Simulation summary

MACE-MPA-0 (machine-learned potential) run on LuCoBN [P4/nmm] finished: E_form = -1.16 eV/atom
HSE06+D3(BJ) run on monoclinic GaInSb2Se2Te4 [Pm, #6] (remark: doubtful: it includes the strain energy of another functional's geometry) finished: E_form = -0.21 eV/atom
r²SCAN+SOC run on monoclinic CuGaHg2SSe3 [Cm, #8] finished: E_form = -0.43 eV/atom
r2SCAN run on hexagonal AsC2GaMo4 [P-6m2, #187] finished: E_form = -0.12 eV/atom
PET-OMAD-S (machine-learned potential) run on cubic InMgRhTi [F-43m, #216] finished: E_form = -0.38 eV/atom
HSE06 run on orthorhombic Cd3Hg2Te5 [Imm2, #44] (remark: doubtful: it includes the strain energy of another functional's geometry) finished: E_form = -0.47 eV/atom
r²SCAN+SOC run on rhombohedral Al2As4B3Sb [R3m, #160] finished: E_form = -0.05 eV/atom
TM run on trigonal Sb2Sc3Se [P-3m1, #164] finished: E_form = -1.21 eV/atom
r2SCAN run on MnSiAl [P42/mmc] (remark: doubtful) finished: E_form = -0.16 eV/atom
PBEsol run on tetragonal CdMgO4Zn2 [I-42m, #121] finished: E_form = -1.64 eV/atom
PBEsol run on orthorhombic B2NP [Pmn21, #31] finished: E_form = -0.41 eV/atom
TM run on hexagonal BaGa2Sn3 [P6/mmm, #191] (remark: doubtful: it includes the strain energy of another functional's geometry) finished: E_form = -0.32 eV/atom